DFT results

1. Ru9Pt (space group P-6m2): DFT (PBEsol) (remark: without LO-TO splitting) highest optical phonon frequency at Γ 274 cm-1
2. Heusler MnNi2Ge (space group Fm-3m): PET-OMat-S (machine-learned potential) mean atomic volume 12 Å³ per atom